Calculated properties

DFT (r2SCAN) predicts that NiAs-type nickel(II) sulfide has a density of states N(E) averaged over approximately EF ± 0.2 eV of 0.633 states/eV per atom, an average electron speed at the Fermi level of 3.544 10⁵ m/s, an intraband plasma frequency ωp (isotropic average) of 4.473 eV, a Drude ħω_p (ab-plane component) of 3.808 eV, a Drude plasma energy ħω_p along the c axis of 5.570 eV and a ⟨ρλ⟩ (orientational average) of 11.33 10⁻¹⁶ Ω m².
DFT (PBEsol) predicts that AgNZn in F-43m, No. 216 has a density of states N(E) averaged over approximately EF ± 0.2 eV of 0.226 states/eV per atom and an average electron speed at the Fermi level of 3.009 10⁵ m/s.
DFT (PBEsol) predicts that rock-salt scandium arsenide in Fm-3m, No. 225 (biaxially strained by +1% in the (001) plane) has a density of states N(E) averaged over approximately EF ± 0.2 eV of 0.138 states/eV per atom, an intraband plasma frequency ωp (isotropic average) of 3.043 eV, a Drude ħω_p (ab-plane component) of 3.018 eV, a Drude plasma energy ħω_p along the c axis of 3.093 eV, a ⟨ρλ⟩ (orientational average) of 38.99 10⁻¹⁶ Ω m² and an in-plane ρ0 × λ (⊥ c) of 39.49 10⁻¹⁶ Ω m².
DFT (r2SCAN) predicts that HfNbSi2 in R-3m, No. 166 has a density of states N(E) averaged over approximately EF ± 0.2 eV of 0.541 states/eV per atom, an average electron speed at the Fermi level of 4.158 10⁵ m/s, a GH of 61.30 GPa, a VRH Young's modulus of 160.1 GPa, an elastic stiffness c11 of 216.8 GPa and an elastic stiffness c12 of 78.59 GPa.